crystal  space group  system  functional  separation between the erbium atom and each of its 3 nearest oxygen atoms [Å]  Er–O stretching force constant for the 3 nearest O neighbors [eV/Å²]  distance between Er and its 4th closest O neighbour [Å]  bond-stretching force constant k between Er and its 4th closest O atom [eV/Å²]  5th to 6th shortest Er–O interatomic distance [Å]  k<sub>stretch</sub>(Er–O) for the 5th–6th nearest O [eV/Å²]
β-Ga<sub>2</sub>O<sub>3</sub>  C2/m  Er-on-Ga substitution, oct. Ga site, charge state 0  HSE06  2.13  8.9  2.23  4.9  2.26  3.8